Simulation summary

When La$_2$SbTe (P4/mmm) is calculated with r2SCAN+rVV10, the density of electronic states at ε$_F$ is 0.41 per eV per atom.